Calculated properties

formula  space group  case  theory  result
4H-SiC  No. 186  S substitutional on Si, 4H polytype, charge -1, spin 1/2, on the quasi-cubic site of Si, about Cs symmetry, nucleus: C with 3 Si at 1.86 to 1.88 Å and 1 S at 1.92 Å, with the most spin, mean of 2 alike  r2SCAN on HSE06 geometries  spin density integrated over the atom's Voronoi cell 0.196 electrons
monoclinic HfO2  No. 14  Sn-Sn pair (Sn_{Hf}–Sn_{Hf}), charge +1, spin 1/2, about C1 symmetry, nucleus: Hf with 7 O at 2.04 to 2.24 Å, 2.24 Å from the atom with the most spin  hybrid DFT (HSE06)  spin density integrated over the atom's Voronoi cell -0.013 electrons; N_p↑ − N_p↓ in the atom's PAW sphere -0.001 electrons; d contribution to the site's PAW-sphere spin magnetisation -0.012 electrons